DFT results

The Ag_Zn defect in zinc orthosilicate in I-42d, No. 122 (substituted fraction x = 1/8) was studied in SevenNet-0 (machine-learned potential), where its substitution energy E_sub equals 3.5 eV.

Cu3Ni2Co in P3m1, No. 156 was studied in TPSS (remark: doubtful: it includes the strain energy of another functional's geometry), where its ΔE_f equals 0.0 eV/atom.